Q: What does effective-mass theory with HSE06 parameters and dopant level give for GaP with 1×10¹⁵ cm⁻³ Be at +0.39% strain?
A: The impurity binding energy is 46.8 meV.

Task: estimate the VASP (PBEsol) result for GaAs:Be with [Be] = 6×10¹⁵ cm⁻³.
Answer: impurity binding energy 25.0 meV, root-mean-square radius 4.65 nm and impurity freeze-out temperature 64.0 K

Q: What does VASP (PBEsol) give for Si with 1.2×10¹⁵ cm⁻³ As at +0.11% strain?
A: The impurity binding energy is 35.3 meV, the root-mean-square radius is 3.09 nm and the impurity freeze-out temperature is 64.4 K.

Q: What does effective-mass theory with HSE06 parameters and dopant level give for InP with 1×10¹⁵ cm⁻³ Cd at +0.53% strain?
A: The impurity binding energy is 40.3 meV and the root-mean-square radius is 2.52 nm.

Q: What does VASP (r²SCAN) give for GaP doped with zinc to a concentration of 1×10¹⁵ cm⁻³ at a strain of +0.5%?
A: The impurity binding energy is 53.9 meV, the root-mean-square radius is 2.14 nm and the impurity freeze-out temperature is 93.5 K.

Task: estimate the effective-mass theory with HSE06 parameters and dopant level result for Sb-doped Si with a dopant concentration of 7×10¹⁴/cm³ and −0.025% strain.
Answer: impurity binding energy 35.9 meV and root-mean-square radius 3.11 nm

Task: estimate the VASP (PBEsol) result for Si with 2×10¹³ cm⁻³ Al at +0.4% strain.
Answer: impurity binding energy 40.0 meV and root-mean-square radius 2.68 nm

Q: What does VASP (PBEsol) give for Si with 7×10¹³ cm⁻³ Ga at +0.42% strain?
A: The impurity binding energy is 41.4 meV and the impurity freeze-out temperature is 58.0 K.